DFT results

- Ga interstitial near the amorphous Al2O3/amorphous InGaZn4O7 interface, 4.7 Å into the amorphous Al2O3 from interface 1, bonded to 5 O at charge +3, bonded to 1 Al + 2 O at charge +1: HSE06 (remark: one site in one model; shallow levels aren't counted) charge state stable throughout the band gap of amorphous InGaZn4O7 3 e